{"compound": "Ba₂HfZrO₆", "space_group": "Fm3̄m", "method": "r2SCAN with spin-orbit coupling", "r2SCAN spin splitting at the valence band maximum [meV]": 0.000, "Rashba spin-orbit coupling strength at the top of the valence band in r2SCAN [eV Å]": 0.00, "spin-orbit split-off energy ΔSO of the conduction band in r2SCAN [eV]": 0.161, "CBM spin splitting (r2SCAN) [meV]": 0.000, "αR (CBM, r2SCAN) [eV Å]": 0.00}
{"compound": "thallium arsenic selenide (Tl₃AsSe₃)", "space_group": "R3m", "method": "r2SCAN+rVV10", "ΔEf [eV atom⁻¹]": -0.4}
{"compound": "D022 TaPd₃", "method": "DFT-r2SCAN", "solar absorptivity of a planar surface [%]": 47, "negative of the ratio of the real to the imaginary part of the permittivity at 633 nm": 0.00, "optical reflectance for 633 nm light [%]": 53, "visible light transmittance of a film 10 nm thick [%]": 16, "reflectance contrast between polarisations at 633 nm [points]": 3, "principal plasma energy ratio ħω_p,mid/ħω_p,max": 1}
{"compound": "BaMgBiH", "space_group": "P3m1", "method": "DFT-r2SCAN", "crystallographic density Dx [g/cm^3]": 5.74, "formation energy with respect to competing phases [meV per atom]": -38, "cohesive energy [eV atom⁻¹]": 2.89}
{"compound": "NaBa₂O", "space_group": "R3̄m", "method": "r2SCAN+rVV10", "net magnetization [μ_B/atom]": 0.1}
{"compound": "lead tellurite (PbTeO₃)", "space_group": "R3m", "method": "DFT-r2SCAN", "average electron effective mass [m_0]": 0.39}
{"compound": "lead titanate (PbTiO₃)", "space_group": "R3m", "system": "start: r²SCAN", "method": "GW (G₀W₀@r2SCAN)", "calculated band gap Eg [eV]": 3.7}
{"compound": "YAuO₂", "space_group": "P6₃/mmc", "system": "carriers: electrons", "method": "a calculation of masses (PBEsol's bands fitted to HSE06's, with spin-orbit coupling)", "min[E_CB2(k) − E_CB1(k)] for k near the CBM (HSE06) [eV]": 0.36}